Simulation summary

Calculations on VSi in Amm2 (-1% uniaxial strain along [001]) with MACE-MPA-0 (machine-learned potential) (remark: doubtful: it relaxed to a cell whose proportions differ from the given one's by over 8%) yield a strain-induced change in total energy of 0.318 meV atom⁻¹ and a uniaxial stress (tension positive) of -0.788 GPa.